First-principles data

Crystal; Case; Functional; Remark; Result
bare Co(0001); "surface Co atom (bonded to 9 Co, and to Mo of the adsorbate; 0.2 Å below the adsorbate-free surface's top heavy atom) beside the adsorbed product of the step MoOCl4 → MoOCl3* + Cl*, coverage 1.19 per nm²"; RPBE ΔSCF on r²SCAN+rVV10 geometries; "its lab check passed, but had no case like this; its calibration, in a metal, may not carry over; the product may have lower forms; about the mean of a spin-split line"; BE(Co 2p3/2) relative to the Fermi edge with single-line experimental calibration 778.43 eV
a free-standing (110) film of 8 cation layers cut from polar orthorhombic (Pca21) ZrO2; polar axis c, with 1 × (3 O replaced by 2 N) on each face per 37 Å² cell; r²SCAN+rVV10; not checked against measurements; "avg. bond length (cation layer no. 1 from the surface, top/bottom avg.) 2.078 Å; avg. bond length (cation layer no. 2 from the surface, top/bottom avg.) 2.152 Å; avg. bond length (cation layer no. 3 from the surface, top/bottom avg.) 2.159 Å; avg. bond length (cation layer no. 4 from the surface, top/bottom avg.) 2.139 Å"
H3PO4-assisted hydrolysis of the Si–N bond in the silicon nitride cluster model Si(NH2)2(OH)-N(SiH3)2 in aqueous solution; 3 additional explicit water molecules, 1 M etchant, associative pathway, not the lowest path found; PBE0-D3(BJ)/SMD//B3LYP-D4; "this method missed its lab check; ωB97M-V's Si-N barriers are far below those from measured etch rates"; ΔG‡(25 °C, largest rise from reactants or any earlier minimum) 73.4 kJ/mol
slab model of the orthorhombic Pca21 Hf0.5Zr0.5O2 (111) surface (free-standing, 2 cation layers); polar along c, Hf and Zr ordered in alternate layers, positive face carrying 1 extra OH⁻ and negative face 1 extra H⁺ per 45 Å²; r²SCAN on r²SCAN+rVV10 geometries; "not checked against measurements; sensitive to the arrangement of H"; vacuum level offset ΔE_vac (positive polar face minus negative polar face) 0.39 eV